We ran DFT (r2SCAN) on Ca$_{2}$PdPt$_{3}$Al$_{4}$ (P-4m2) and found that its states at the Fermi level per eV per atom of its element (Ca 3d) is 0.35, its states at the Fermi level per eV per atom of its element (Pd 4d) is 0.28, its states at the Fermi level per eV per atom of its element (Pt 5d) is 0.24 and its states at the Fermi level per eV per atom of its element (Al 3p) is 0.46.
When Y$_{3}$AuAl$_{3}$Ge$_{2}$ (P-62m) is calculated with DFT (r2SCAN), the states at Fermi level with spin-orbit coupling is 0.47 per eV per atom.
We ran r²SCAN+rVV10 on Pb$_{3}$GeBr$_{6}$Cl$_{2}$ (C2/m) and found that its formation energy is -0.98 eV per atom.
When CsMnInCl$_{6}$ (P312) is calculated with r²SCAN+U+rVV10, the nearest neighbours (In–Cl) is 2.53 Å, the nearest neighbours (Mn–Cl) is 2.54 Å and the nearest neighbours (Cs–Cl) is 3.42 Å.